Task: estimate the HSE06 at r2SCAN's lattice result for S replacing O in alpha-aluminum oxide [R-3c] (q = 0, point group C2).
Answer: mean distance from S to 2 Al neighbours (for the defect's S) 2.092 Å